According to r2SCAN+rVV10, a free-standing (001) film of 6 cation layers cut from polar orthorhombic (Pca21) Hf0.5Zr0.5O2 (polar axis c, Hf and Zr in alternate planes, 1×2 cell, with 2 × (OH⁻ added on the positive face and H⁺ added on the negative face), doped with 1 Be for Hf and 1 O vacancy per 53 Å² cell, dopants in the outermost cation layer at the polarization's positive face) (remark: not checked against measurements; includes a lasting rearrangement of the host) has a doping energy per Be atom, wurtzite BeO source and m-HfO₂ sink of 0.797 eV per Be.